First-principles data

Crystal, Space group, System, Functional, Remark, Result
a Ga vacancy near the interface of HfO2 on GaN(0001), -, "3.5 Å into the GaN from interface 1, the Ga face, (0001), of GaN against HfO2, at a site bonded to 4 N", DFT-HSE06, one site in one model; a broken-symmetry spin state; this method missed its lab check, "14N isotropic hyperfine interaction at the main spin-bearing atom, charge state 0 32.9 MHz"
reaction Co(tmeda)Cl2* → Co(CH3N(CH3)CH2CHN(CH3)CH3)Cl2* + H* on Co(0001), -, tmeda: tetramethylethylenediamine, harmonic transition-state theory on optB88-vdW//rev-vdW-DF2, "the same calculation in rev-vdW-DF2 missed its lab check on barriers; the barrier may be far too high, as the path may not begin at the reactant's lowest pose; it probably has a faster way to split; further bonds break past the saddle", "base-10 logarithm of the per-site reverse rate constant in s⁻¹ at 300 °C and unit coverages -3.7; log10 γ at 300 °C, γ = reaction probability per gas-surface collision -3.1"
amorphous Ga-Zn oxide (Ga:Zn = 5:1), -, "O atom (bonded to 2 Ga and 1 Zn at 1.80 to 2.15 Å), defect-free, quenched sample 7", DFT-r2SCAN, such values missed their lab check; a learned potential made the glass, ¹⁷O quadrupole coupling constant (C_Q) -4.76 MHz; quadrupolar asymmetry 0.66
"amorphous multicomponent oxide with In, Ga and Zn cations in a mole ratio of 1:4:1", -, "In atom (with a share of the trapped electrons; neighbours O at 2.21, 2.22, 2.24 and 2.29 Å; nearest metal Ga at 2.71 Å; 1.19 Å from the defect) at an O vacancy (charge 0; the missing O was bonded to 1 In and 2 Ga; nearest metals In at 1.2 Å, Ga at 1.6 Å, Ga at 3.2 Å, Ga at 3.3 Å and Ga at 3.4 Å)", HSE06 ΔSCF on r2SCAN geometries, not checked against measurements; a learned potential made the glass; includes a lasting rearrangement of the glass, "In 3d chemical shift in binding energy, referenced to the average of all In sites in the defect-free film -0.40 eV"
dissociation of adsorbed CH₃ into adsorbed CH₂ and H on Mo(321) with 7.2 preadsorbed CH₃ per nm², -, A = 1.11 nm², harmonic transition-state theory on optB88-vdW//rev-vdW-DF2, the same calculation in rev-vdW-DF2 missed its lab check on clean surfaces' barriers; the search may have missed a lower arrangement of the layer, log₁₀ of the forward rate constant kf (s⁻¹) at 200 °C 9.3; log₁₀ of the forward rate constant kf (s⁻¹) at 300 °C 9.9; log₁₀ of the forward rate constant kf (s⁻¹) at 400 °C 10.4; base-10 logarithm of the per-site reverse rate constant in s⁻¹ at 300 °C and unit coverages 4.5
clean p(2×2)-reconstructed Si(100) surface with asymmetric (buckled) dimers after uptake of 6.8 S atoms/nm², -, "reaction 1/2 S2(g) → S(surface), cell area 1.18 nm²", r2SCAN+rVV10, "this method missed its lab check on metals; a rebuilt layer, which a real surface needn't reach", "mean ΔE_rxn from zero up to this coverage -2.50 eV; coverage-averaged reaction energy, 3.4 nm⁻² → this coverage -2.54 eV"
ZB indium phosphide, -, "phosphorus-on-indium antisite paired with substitutional silicon on the indium site, lowest formation energy configuration for each q", DFT-HSE06, the pair may not be bound, triple donor level (+3/+2) above Ev 0.30 eV; pressure coefficient of the (+3/+2) transition level relative to the valence band maximum 5 meV/GPa; pressure derivative of the (+3/+2) level depth below the conduction-band minimum 84 meV/GPa
H diffusion along the coincidence interface of Ru(0001) with N-terminated WC-type TaN(0001), -, "matched at 16:13 surface cells, rotated by 13.9°, TaN strained by 2.2% and 2.2%", DFT-r2SCAN, this method missed its lab check; an idealized interface, "relative energy of substitutional H, referenced to the most stable H state there 0.04 eV; energy of the H interstitial relative to the lowest-energy H configuration there 0.00 eV"
"amorphous multicomponent oxide with In, Ga and Zn cations in a mole ratio of 3:1:1", -, "H atom (neighbours Zn at 1.62 Å (which has 3 O), In at 2.00 Å (5 O); nearest O at 2.62 and 2.86 Å) at an O vacancy holding one H (charge 0; as H on metal; the missing O was bonded to 2 In and 2 Zn; nearest metals Zn at 1.8 Å, In at 2.1 Å, Zn at 2.5 Å, In at 2.5 Å and Zn at 3.7 Å)", LAK on r2SCAN geometries, a learned potential made the glass; it may ionize in a larger cell; this form is never the stable one in HSE06, s-channel spin population in the atom's projector augmented-wave sphere 0.006 electrons
reactant complex of the gas-phase ligand exchange VOCl3 + Al(N(CH3)2)3 → VO(N(CH3)2)Cl2 + Al(N(CH3)2)2Cl, -, spin multiplicity 1, r2SCAN-D4//ωB97X-D3(BJ), not checked against measurements, 298 K enthalpy referenced to the isolated reactants -79.1 kJ mol⁻¹
amorphous InGaZnO4 of low density (4.75 g/cm³), -, nearest metal to an H on metal at an O vacancy holding one H (charge -1; with two electrons trapped on metals), LAK on r2SCAN geometries, such values missed their lab check; a learned potential made the glass; most sites may ionize in a larger cell; some sites include a lasting rearrangement of the glass; most sites are probably less stable than at charge +1, absolute ⁷¹Ga C_Q (mean of 17 sites where that metal is Ga) 16.8 MHz; smallest magnitude of the ⁷¹Ga quadrupole coupling constant C_Q over 17 sites where the metal is Ga 7.8 MHz; largest absolute ⁷¹Ga NQCC (C_Q) across 17 sites where that atom is Ga 30.2 MHz; 1σ dispersion of the absolute quadrupole coupling constant C_Q of gallium-71 over 17 sites occupied by gallium 7.0 MHz
"SiO₂(101) (α-cristobalite, 4.9 single silanols/nm²)", -, "band of the antisymmetric B-Cl stretch of Cl bonded to B (mixed with the skeletal bend at B bonded to two Cl and O; one mode per cell) at the reacting site after the step O-H* + BCl3 → O-BCl2* + HCl, simulation cell of 1.6 nm²", DFT-PBEsol, such values missed their lab check in r2SCAN+rVV10; the product may have lower forms, wave number (harmonic) 922 1/cm
hydroxyl-covered (0001) face of alpha-Al₂O₃ with 15.3 bridged OH groups/nm², -, "band of the symmetric Al-O stretch of O bonded to three Al (mixed with the rock of CH3 bonded to Al; one mode per cell) at the reacting site after the step O-SiMe3* + AlMe3 → O-AlMe2* + SiMe4 (earlier: SiMe3(NMe2) binds at O-H and loses NMe2 as HNMe2), simulation cell of 1.4 nm²", DFT-PBEsol, "not checked against measurements; the product may have lower forms; less sure, as it couples to atoms that were held; rough, from few k-points", "infrared intensity per cell, sum of the two in-plane polarizations 65 km/mol"
a Ge dangling bond (backed by two Ge and one O) near the interface of HfO2 on Ge(001), -, "0.4 Å into the Ge from interface 2, the lower (001) face of Ge against HfO2, total charge -1, reaction: Ge-H + H in a bond of the channel → bare Ge + H2", HISS, one path at one site in one model; the bonds that change differ from those named; may include a change elsewhere in the stack; the products have a lower arrangement; not checked against measurements, "energy of the final state relative to the neutral dangling bond alone, H2 in the gas and an electron at the conduction edge of Ge -0.31 eV"
elementary step Rh(hfac)(CO)₂* → Rh(CF₃C(O)CC(CF₃)O)(CO)₂* + H* on Si-precovered Rh(211) (4.5 Si/nm²), -, "1.78 nm² cell, hfac: hexafluoroacetylacetonate", optB88-vdW//rev-vdW-DF2, the same calculation in rev-vdW-DF2 missed its lab check on clean surfaces' barriers; it binds differently on the clean surface, difference in gas-referenced transition-state energy between the covered and clean surfaces (covered − clean) 0.22 eV
ordered Hf₀.₅Zr₀.₅O₂, Pc, "substitutional chromium on the hafnium site, polar orthorhombic phase, Hf and Zr in alternate (001) planes, charge 0, spin 1, about C1 symmetry, nucleus: Zr with 7 O at 2.04 to 2.33 Å, 3.34 Å from the atom with the most spin", DFT-HSE06, hardly checked against measurements for such a metal; the isotropic part lacks core polarization, ⁹¹Zr anisotropic hyperfine coupling constant b (A∥ = a + 2b) -0.53 MHz
near-interface Ga dangling bond with three N back-bonds at SiO₂ on both polar faces of Al₀.₂₅Ga₀.₇₅N, -, "0.6 Å into the Al0.25Ga0.75N from interface 1, the metal face, (0001), of Al0.25Ga0.75N against SiO2, total charge 0, reaction: among the atoms of Ga• + HF, a step that breaks F-H and forms Al-F and O-H", DFT-HSE06, one path at one site in one model; an end point may not be fully relaxed; the start is hardly a minimum; not checked against measurements, EIS relative to neutral DB + HF(g) -0.43 eV
amorphous In2O3, -, "O atom (bonded to 4 In; to 3 In without the defect; 3.82 Å from the defect) at interstitial H (charge -1; as a hydroxyl; nearest metals In at 2.5 Å, In at 2.6 Å, In at 2.8 Å, In at 2.9 Å and In at 3.3 Å)", HSE06 on r2SCAN geometries, "such values missed their lab check; a learned potential made the glass; it may ionize in a larger cell; metals trap two of the electrons, and in HSE06 such forms are almost never as stable as charge +1", ¹⁷O quadrupole coupling constant (C_Q) 3.28 MHz
H_i close to the Ge(001)–GeO₂ boundary, -, "2.5 Å from interface 2 into the Ge, q = +1: bonded to 1 O, q = -1: bonded to 1 Ge", TASK, one site in one model; one charge is only metastable; includes a wider rearrangement of the stack; not converged with the cell's size; its depth differs with its charge; the same calculation in HSE06 missed its lab check, (+1/0) charge transition level above the Ge VBM -0.16 eV; (+1/-1) charge transition level above the Ge VBM -0.09 eV
amorphous In-Ga oxide (In:Ga = 1:5), -, "random O atom, defect-free", r2SCAN with a full core hole, such values missed their lab check; a learned potential made the glass, "E_centroid (O K-edge XAS, 528–548 eV, 1 eV broadening, calibrated to expt. ZnO peak, avg. of 64 sites) 538.84 eV; centroid energy Ec of the O K-edge X-ray absorption spectrum (integration window 528–548 eV, 1 eV broadening, measured ZnO peak as energy calibrant, smallest value for 64 sites) 538.27 eV; highest of 64 site-resolved oxygen K-edge absorption centroids (taken from 528 to 548 eV, spectra broadened by 1 eV and calibrated to the experimental ZnO peak) 539.71 eV; 1-sigma spread of the intensity-weighted mean energy of the O K-edge absorption over 64 sites 0.27 eV; E_centroid (O K-edge XAS, 528–548 eV, 1 eV broadening, calibrated to expt. ZnO peak, avg. of the 37 sites bonded to 3 Ga) 538.95 eV; mean O K-edge absorption centroid energy of the 21 O atoms bonded to 1 In and 2 Ga (window 528–548 eV, broadening 1 eV, energy scale calibrated to the measured peak of ZnO) 538.67 eV"
SiF2I adsorbed on Mo/Si-terminated tetragonal MoSi2(110), -, -, rev-vdW-DF2, -, net QTAIM charge on the adsorbate -0.42 e; Δφ on adsorption at 1.25 nm² per adsorbate 0.62 eV; largest harmonic frequency of the adsorbed species 833 1/cm
"amorphous multicomponent oxide with In, Ga and Zn cations in a mole ratio of 4:1:1", -, "O atom (bonded to 2 In and 2 Zn; 2.87 Å from the defect) at an O vacancy with one H 2.6 Å away (charge -1; as H on metal; the missing O was bonded to 3 In and 1 Zn; the metals nearest to the vacant site are Ga at 1.7 Å, In at 1.7 Å, In at 2.5 Å, In at 2.9 Å and Zn at 3.2 Å)", LAK on r2SCAN geometries, "such values missed their lab check; a learned potential made the glass; metals trap two of the electrons, and in HSE06 such forms are almost never as stable as charge +1", ¹⁷O quadrupole coupling constant (C_Q) 2.26 MHz
Nb₂N (diniobium nitride), P-31m, substitutional iridium on the niobium site, RPBE on r2SCAN geometries, not checked against measurements, solution energy of Ir relative to bulk Ir and bulk Nb 2.54 eV
"layered hexagonal Al₀.₆₇Sc₀.₃₃N alloyed with Ca and Hf (4.17% and 4.17% of the cation sublattice, respectively), flat layers imposed", -, "zero external stress, random alloy modelled by one Al₂₈Sc₁₆Hf₂Ca₂N₄₈ SQS", DFT-r2SCAN, not checked against measurements, a-axis length 3.486 angstrom; cell parameter c 4.336 angstrom